PBE0-D3(BJ)/SMD//B3LYP-D4 run on aqueous cleavage of the Ti-N bond of Ti(OH)3-NHTi(OH)3 (a cluster model of the oxidised surface of a nitride of Ti) by NH2OH (by its O), 3 further explicit waters, etchant at 1 mol/L, a path on which the metal first binds the new group (remark: this method missed its lab check; includes the metal's uptake of water; the metal may hold too few waters; forms with a further bridge, which can be much lower, were left out) finished: Gibbs free energy of the reactant complex relative to the separated reactants at 25 °C = -24.3 kJ/mol, Gibbs free energy at 25 °C of intermediate Int1 (after the metal binds a new ligand other than water, before bond cleavage) referenced to the infinitely separated reactants = -7.7 kJ/mol, G_rel of intermediate 2 after coordination of a new non-water ligand to the metal and before bond cleavage (25 °C, reference: separated reactants) = -38.8 kJ/mol, G(product complex) − G(separated reactants) at 25 °C = -100.0 kJ/mol
r2SCAN-D4/SMD//B3LYP-D4 run on cleavage of the Si–Ge bond by aqueous OH⁻ in the SiF3-GeH3 cluster model of SiGe, 3 further explicit waters, etchant at 1 mol/L, associative path (remark: this method missed its lab check) finished: Gibbs free energy of the reactant complex relative to the separated reactants at 25 °C = 29.9 kJ/mol, Gibbs free energy of the first intermediate (adduct) relative to the separated reactants at 25 °C = 5.7 kJ/mol, ΔG of the second intermediate vs. separated reactants (adduct, 25 °C) = -66.3 kJ/mol, ΔG‡ for Si-Ge bond cleavage via TS3 measured from the separated reactants at 25 °C = -19.5 kJ/mol, INT3 free energy at 25 °C referenced to infinitely separated reactants (after bond scission, with a new group on the reaction center) = -42.5 kJ/mol, Gibbs energy of the fourth intermediate relative to the separated reactants (with the bond broken and a new group on the center, 25 °C) = -45.8 kJ/mol
ωB97M-V/SMD//B3LYP-D4 run on aqueous cleavage of the Si-F bond of Si(OSiH3)3-F (a cluster model of fluorinated SiO2) by HO2⁻ (keeping its O-O bond), 3 further explicit waters, etchant at 1 mol/L, associative path (remark: this method missed its lab check) finished: Gibbs free energy of the reactant complex relative to the separated reactants at 25 °C = 21.7 kJ/mol, ΔGIM relative to the sum of the isolated reactants (adduct intermediate, T = 25 °C) = -17.6 kJ/mol, Gibbs free energy of TS2 (Si–F bond cleavage) relative to the separated reactants at 25 °C = 9.1 kJ/mol, G(product complex) − G(separated reactants) at 25 °C = -3.5 kJ/mol
LC-ωPBE-D3(BJ)/SMD//B3LYP-D4 run on aqueous cleavage of the Si-O bond of Si(CH(CH3)2)(OH)2-OSiH3 (a cluster model of a low-k film or a silane's monolayer) by F⁻, 3 further explicit waters, etchant at 1 mol/L, associative path (remark: this method missed its lab check) finished: Gibbs free energy of the reactant complex relative to the separated reactants at 25 °C = 25.3 kJ/mol, relative Gibbs energy of TS1 (Si-F formation, 25 °C, separated reactants taken as zero) = 61.5 kJ/mol, ΔGIM relative to the sum of the isolated reactants (adduct intermediate, T = 25 °C) = 61.0 kJ/mol, Gibbs free energy of TS2 (Si–O bond cleavage) relative to the separated reactants at 25 °C = 82.8 kJ/mol, G(product complex) − G(separated reactants) at 25 °C = 46.6 kJ/mol
ωB97M-V/C-PCM//B3LYP-D4 run on Si–Si bond oxidation in Si(OH)3-SiH3 (Si cluster model) by aqueous HO2⁻, 4 further explicit waters, etchant at 1 mol/L, multistep oxidation (remark: this method missed its lab check) finished: Gibbs free energy of the reactant complex relative to the separated reactants at 25 °C = -24.8 kJ/mol, relative Gibbs energy of TS1 (Si-O formation, 25 °C, separated reactants taken as zero) = 13.5 kJ/mol, ΔGIM relative to the sum of the isolated reactants (adduct intermediate, T = 25 °C) = -10.8 kJ/mol, second transition-state free energy at 25 °C for silicon–oxygen bond formation with hydrogen transfer and cleavage of the Si–Si and O–O bonds, referenced to infinitely separated reactants = 20.7 kJ/mol, G(product complex) − G(separated reactants) at 25 °C = -574.3 kJ/mol
DLPNO-CCSD(T)/CBS//B3LYP-D4 plus ωB97M-V/SMD solvation run on the aqueous cleavage of the Si-O bond of SiF3-OH by acid hydrolysis with H3O⁺, 3 further explicit waters, etchant at 1 mol/L, associative path (remark: this method missed its lab check; probably too high, as the hydronium must stay beside the bond) finished: Gibbs free energy of the reactant complex relative to the separated reactants at 25 °C = 32.4 kJ/mol, relative Gibbs energy of TS1 (Si-O formation, 25 °C, separated reactants taken as zero) = 59.8 kJ/mol, Gibbs free energy of the first intermediate (adduct) relative to the separated reactants at 25 °C = 53.0 kJ/mol, Gibbs energy ΔG at 25 °C of transition state 2 (2 hydrogen transfers) referenced to infinitely separated reactants = 82.4 kJ/mol, ΔG of the second intermediate vs. separated reactants (adduct, 25 °C) = 52.5 kJ/mol, ΔG‡ for Si-O bond cleavage via TS3 measured from the separated reactants at 25 °C = 61.2 kJ/mol
ωB97M-V/SMD//B3LYP-D4 run on aqueous cleavage of the Si-O bond of Si(OH)-O at a corner of the prism Si6O9, on the edge between its two triangles, whose other corners bear H (a cluster model of SiO2) by HF, 3 further explicit waters, etchant at 1 mol/L, associative path (remark: this method missed its lab check) finished: Gibbs free energy of the reactant complex relative to the separated reactants at 25 °C = 25.2 kJ/mol, relative Gibbs energy of TS1 (Si-F formation, 25 °C, separated reactants taken as zero) = 47.6 kJ/mol, Gibbs free energy of the first intermediate (adduct) relative to the separated reactants at 25 °C = 42.9 kJ/mol, Gibbs energy ΔG at 25 °C of transition state 2 (2 hydrogen transfers) referenced to infinitely separated reactants = 60.2 kJ/mol, ΔG of the second intermediate vs. separated reactants (adduct, 25 °C) = 56.1 kJ/mol, ΔG‡ for Si-O bond cleavage via TS3 measured from the separated reactants at 25 °C = 60.1 kJ/mol
ωB97M-V/C-PCM//B3LYP-D4 run on the aqueous cleavage of the Si-N bond of SiF3-NHSi(OH)3 (a cluster model of silicon nitride) by HF with H3O⁺, 3 further explicit waters, etchant at 1 mol/L, its parts already together, associative path (remark: this method missed its lab check) finished: Gibbs free energy of the reactant complex relative to the separated reactants at 25 °C = 30.4 kJ/mol, relative Gibbs energy of TS1 (Si-F bond forming and H transfer, 25 °C, separated reactants taken as zero) = 44.6 kJ/mol, Gibbs free energy of the first intermediate (adduct) relative to the separated reactants at 25 °C = 37.6 kJ/mol, G(TS2) − G(separated reactants) for H transfer at 25 °C = 45.6 kJ/mol, ΔG of the second intermediate vs. separated reactants (adduct, 25 °C) = -16.0 kJ/mol, ΔG(25 °C) for separated reactants → TS3 (H transfer accompanying Si–O formation) = -0.8 kJ/mol